Relaxed structures from a DFT study of the aqueous cleavage of the Ge-Si bond of GeH(SiH3)(OH)-SiH3 (a cluster model of SiGe) by OH⁻ with N(CH3)4⁺; 3 further explicit waters, its parts already together

They can include metastable forms and fragments. Learned potentials proposed many of the starting structures.

The reactants' complex (4 C, 1 Ge, 27 H, 1 N, 5 O and 2 Si atoms, singlet), relaxed in B3LYP-D4 in a continuum of water:
40
pbc="F F F"
O 0.616 1.343 1.585
Ge 0.932 -0.013 2.699
Si 2.905 -1.192 1.986
Si -0.996 -1.445 2.863
O -0.186 3.472 -1.171
C -0.726 0.154 -2.755
N -0.828 -1.164 -2.048
C 0.323 -1.309 -1.1
C -0.792 -2.276 -3.052
C -2.115 -1.222 -1.281
O -1.71 1.928 0.637
O 2.043 1.856 -0.504
O 0.918 3.734 2.62
H -0.82 3.011 -0.578
H 1.206 0.567 4.121
H 4.078 -0.276 1.942
H 2.723 -1.767 0.628
H 3.224 -2.308 2.919
H -1.145 -2.312 1.665
H -0.879 -2.33 4.055
H -2.238 -0.638 3.006
H 0.646 2.966 -1.034
H -0.752 0.954 -2.007
H 0.221 0.18 -3.306
H -1.574 0.245 -3.444
H 0.237 -2.274 -0.588
H 0.282 -0.489 -0.376
H 1.256 -1.262 -1.673
H 0.154 -2.217 -3.602
H -0.864 -3.23 -2.517
H -1.641 -2.155 -3.736
H -2.174 -2.192 -0.774
H -2.945 -1.106 -1.987
H -2.118 -0.408 -0.547
H -0.823 1.652 1.061
H -2.165 2.444 1.318
H 1.513 1.585 0.325
H 2.031 1.076 -1.077
H 0.82 2.796 2.254
H 1.361 3.623 3.473

The products' complex (4 C, 1 Ge, 27 H, 1 N, 5 O and 2 Si atoms, singlet), relaxed in B3LYP-D4 in a continuum of water:
40
pbc="F F F"
O -1.03 -1.106 -1.926
Ge -1.684 0.613 -2.181
Si -3.54 0.907 -0.678
Si -2.79 -2.941 1.059
O -0.41 1.775 -1.875
C 2.182 1.366 1.018
N 1.658 0.009 1.381
C 2.345 -0.478 2.62
C 0.182 0.093 1.629
C 1.921 -0.944 0.254
O -0.766 3.382 0.149
O 1.318 -1.305 -3.425
O 1.967 1.342 -2.8
H -3.669 -2.502 -0.05
H -2.051 0.52 -3.685
H -4.672 0.02 -1.053
H -3.115 0.574 0.707
H -4.012 2.315 -0.71
H -1.371 -2.765 0.664
H -3.067 -2.124 2.266
H -3.045 -4.372 1.358
H 1.033 1.518 -2.423
H 1.663 1.709 0.117
H 1.988 2.049 1.853
H 3.26 1.284 0.832
H 3.422 -0.53 2.423
H 1.953 -1.471 2.868
H 2.139 0.229 3.433
H -0.182 -0.904 1.903
H -0.305 0.438 0.712
H 0.005 0.804 2.445
H 1.421 -0.567 -0.644
H 3.004 -1.001 0.093
H 1.521 -1.927 0.529
H -0.529 2.88 0.941
H -0.623 2.736 -0.62
H 0.482 -1.33 -2.906
H -0.803 -1.263 -0.996
H 2.555 1.358 -2.03
H 1.648 -0.393 -3.254

An intermediate (4 C, 1 Ge, 27 H, 1 N, 5 O and 2 Si atoms, singlet), relaxed in B3LYP-D4 in a continuum of water:
40
pbc="F F F"
O 1.808 -1.22 -0.766
Ge 0.609 -2.547 -1.09
Si 0.145 -3.523 1.045
Si -3.248 -1.391 0.386
O 3.318 -1.064 1.487
C -0.079 0.617 1.668
N -0.129 1.924 0.936
C -0.429 1.674 -0.513
C 1.196 2.611 1.059
C -1.201 2.787 1.528
O -0.396 0.22 -3.593
O 2.272 0.275 -3.02
O -0.854 -1.782 -1.842
H 2.037 -0.689 -1.571
H 1.186 -3.426 -2.216
H 1.323 -4.337 1.444
H -0.076 -2.458 2.049
H -1.045 -4.401 0.944
H -4.615 -2.055 0.222
H -3.761 0.026 0.642
H -3.035 -1.77 1.849
H 2.74 -0.677 2.16
H -1.053 0.124 1.571
H 0.701 -0.003 1.216
H 0.146 0.817 2.722
H -1.39 1.153 -0.584
H -0.474 2.64 -1.03
H 0.369 1.052 -0.928
H 1.966 1.96 0.628
H 1.399 2.789 2.122
H 1.148 3.561 0.514
H -0.968 2.955 2.586
H -1.223 3.739 0.984
H -2.161 2.267 1.426
H 2.761 -1.099 0.671
H -0.617 -0.111 -4.476
H 2.525 1.183 -2.797
H 1.323 0.332 -3.302
H -0.621 -0.522 -2.97
H -1.594 -1.632 -1.161

An intermediate (4 C, 1 Ge, 27 H, 1 N, 5 O and 2 Si atoms, singlet), relaxed in B3LYP-D4 in a continuum of water:
40
pbc="F F F"
O -2.327 0.442 1.85
Ge -1.25 1.564 0.704
Si -2.35 1.05 -1.344
Si -1.59 3.721 1.671
O 0.121 2.813 -0.764
C -1.221 -2.694 -0.026
N 0.27 -2.805 0.069
C 0.699 -2.544 1.481
C 0.696 -4.183 -0.338
C 0.907 -1.795 -0.839
O 1.429 1.313 -2.433
O 3.319 1.024 -0.384
O 2.233 3.406 0.626
H -1.977 0.449 2.753
H 0.116 0.908 0.979
H -2.774 2.307 -2.016
H -1.447 0.312 -2.265
H -3.565 0.212 -1.14
H -2.597 3.696 2.769
H -2.073 4.678 0.638
H -0.323 4.259 2.236
H -0.336 3.555 -1.186
H -1.669 -3.462 0.617
H -1.518 -2.847 -1.07
H -1.517 -1.696 0.317
H 0.385 -1.53 1.757
H 0.22 -3.284 2.133
H 1.79 -2.634 1.537
H 0.368 -4.357 -1.37
H 0.227 -4.907 0.339
H 1.788 -4.245 -0.269
H 0.588 -0.796 -0.525
H 0.582 -1.996 -1.866
H 1.996 -1.89 -0.755
H 0.863 0.558 -2.649
H 0.865 1.903 -1.822
H 3.029 1.84 0.083
H 2.706 0.992 -1.153
H 1.961 3.427 1.555
H 1.376 3.235 0.102
